Relaxed structures from a DFT study of atomic F adsorbed on Ru(0001) precovered with 11.8 O per nm²

They can include metastable forms and reference structures, such as a clean host or a free molecule. Learned potentials proposed many of the starting structures, and made any amorphous part.

A slab (FO12Ru64), relaxed in rev-vdW-DF2 with the first 32 atoms held:
77
Lattice="10.8425 0 0 -5.4212 9.3898 0 0 0 22.5" pbc="T T F"
Ru 0 1.565 6
Ru 2.711 1.565 6
Ru 5.421 1.565 6
Ru 8.132 1.565 6
Ru -1.355 3.912 6
Ru 1.355 3.912 6
Ru 4.066 3.912 6
Ru 6.777 3.912 6
Ru -2.711 6.26 6
Ru 0 6.26 6
Ru 2.711 6.26 6
Ru 5.421 6.26 6
Ru -4.066 8.607 6
Ru -1.355 8.607 6
Ru 1.355 8.607 6
Ru 4.066 8.607 6
Ru 1.355 0.783 8.138
Ru 4.066 0.783 8.138
Ru 6.777 0.783 8.138
Ru 9.487 0.783 8.138
Ru 0 3.13 8.138
Ru 2.711 3.13 8.138
Ru 5.421 3.13 8.138
Ru 8.132 3.13 8.138
Ru -1.355 5.477 8.138
Ru 1.355 5.477 8.138
Ru 4.066 5.477 8.138
Ru 6.777 5.477 8.138
Ru -2.711 7.825 8.138
Ru 0 7.825 8.138
Ru 2.711 7.825 8.138
Ru 5.421 7.825 8.138
Ru -2.714 6.277 10.25
Ru -4.052 8.601 10.249
Ru -0.006 1.569 10.258
Ru 2.707 1.567 10.276
Ru 5.419 1.57 10.259
Ru 8.128 1.566 10.309
Ru -1.344 3.912 10.256
Ru 1.355 3.93 10.268
Ru 4.061 3.927 10.265
Ru 6.761 3.914 10.253
Ru 0.009 6.255 10.273
Ru 2.709 6.253 10.263
Ru 5.407 6.255 10.275
Ru -1.375 8.604 10.251
Ru 1.359 8.605 10.261
Ru 4.058 8.607 10.258
Ru 1.386 0.801 12.401
Ru 4.035 0.808 12.396
Ru 2.708 3.117 12.351
Ru 0.033 3.152 12.389
Ru 5.386 3.157 12.391
Ru -1.319 5.463 12.393
Ru 6.741 5.466 12.392
Ru 0.024 7.798 12.394
Ru 2.714 7.799 12.39
Ru 5.407 7.801 12.399
Ru 6.774 0.783 12.516
Ru 9.49 0.785 12.516
Ru 8.133 3.125 12.514
Ru -2.712 7.825 12.45
Ru 1.35 5.473 12.579
Ru 4.069 5.473 12.563
O -2.705 6.231 13.615
O -4.077 8.612 13.637
O -1.333 8.613 13.623
O 0.125 1.629 13.656
O 5.3 1.632 13.652
O 8.13 1.567 13.733
O -1.244 3.964 13.666
O 6.669 3.967 13.665
O 1.357 8.485 13.664
O 4.075 8.484 13.665
F 2.708 2.986 14.266
O 1.347 5.494 14.283
O 4.088 5.51 14.27
